DFT results

H1 Na1 (#225), Mg substitutional on Na (MgNa), site fraction 1/16 by PBEsol → cell length a 4.790 Å, mean distance between the dopant and its 6 nearest neighbours 2.090 Å, change in cell volume per atom -0.037 %
HfTaNbC3 (I4mm), B substituting for C (next to 4 Hf, 1 Nb and 1 Ta), 16.7% B by revPBE → electronic density of states near the Fermi level (within about 0.4 eV) 0.319 states/eV per atom
Nb3 O2 S2 (#6) by SevenNet-l3i5 (machine-learned potential) → mean atomic volume 17.5 Å³/atom
Fe4Ni (Fmmm) by EAM (force field) → lowest optical phonon frequency at Γ (imaginary shown as negative) 27.90 cm-1
Al2 Mn1 Mo3 (#99) by PBE (remark: doubtful: it includes the strain energy of another functional's geometry) → ΔE_f -0.12 eV/atom
Mo4 S1 Te7 (#156), neutral vacancy on the Te sublattice (VTe) (site 3 of 7), 36-atom simulation cell by LDA → total spin magnetic moment of the cell 0.001 μ_B, max. atomic spin moment m_s 0.001 μ_B
Bi2Sb2SeTe5, neutral Se-on-Bi antisite (next to 1 Se and 5 Te) in a sheet, 20-atom cell by PBEsol → electron work function 5.07 eV
BaTaNO2 (P4/mmm) by PBEsol → mean atomic volume 13.7 Å³/atom
(110)-oriented Al1 N2 Sc1 surface (#123), slab thickness = 10.7 Å by r²SCAN → mean NN distance 2.079 Å, film thickness t from the outermost nuclear positions 8.717 Å, shortest interatomic contact 1.972 Å
Ge3 Pd4 Si1 (#11) by PET-OMat-S (machine-learned potential) → ΔE_f -0.46 eV/atom
(10-10)-oriented Ge1 Ti1 W1 surface (#189), slab thickness = 12.1 Å by PBE → electronic density of states near the Fermi level (within about 0.2 eV) 0.776 states/eV per atom
Mo1 Se2 Te2 W1, freestanding sheet by PBE → conduction-band effective mass 0.51 m_e
15R-ZnS, P substitutional on S (PS) (site 4 of 5), site fraction 1/20 by r2SCAN+rVV10 (remark: doubtful: it includes the strain energy of another functional's geometry) → energy of substitution 2.68 eV
TiCu (P-6m2), (11-20) surface, 6.8 Å film by PBEsol → electronic density of states near the Fermi level (within about 0.2 eV) 1.292 states/eV per atom
HfSnO4 (Cmmm), (100) surface, 16.9 Å film by optB88-vdW → electron affinity χ 6.52 eV
H1 Li1 O1, freestanding sheet by PBE → valence band maximum below the vacuum level 5.12 eV
Hg7S2Te5 (Cm) by r²SCAN → cell length a 19.54 Å, cell length b 4.537 Å, cell parameter along the c axis 11.07 Å, D_calc 7.665 g/cc, mean NN distance 2.704 Å, angle β between the conventional lattice vectors a and c 111.6 degrees
Cd2 Hg1 S8 Zn5 (#6) by LDA → ΔE_f -0.73 eV/atom
C1 In2 S1 (#160) by PBE (remark: without LO-TO splitting) → top zone-centre optical mode 507 cm-1
(11-20)-oriented Al1 As3 Ga2 surface (#156), slab thickness = 8.0 Å by PBE+D3 → electron affinity χ 4.06 eV
(001)-oriented rutile HfO2 surface, slab thickness = 9.6 Å by rVV10 → electron affinity χ 2.46 eV [experimental value: HfO2 (phase not stated): electron affinity = 2.5 eV]
Li2 O6 Te1 Zr1 (#146), neutral vacancy on the O sublattice (VO) (3-fold site), 40-atom supercell, referenced to the pure elements by MACE-MPA-0 (machine-learned potential) → E_form 2.90 eV
(0001)-oriented Al1 O3 V1 surface (#148), slab thickness = 4.5 Å by PBEsol → mean NN distance 1.819 Å, film thickness t from the outermost nuclear positions 3.209 Å, shortest interatomic contact 1.800 Å
(001)-oriented scheelite-type CaSeO4 surface, slab thickness = 5.8 Å by PBEsol → electron affinity χ 3.87 eV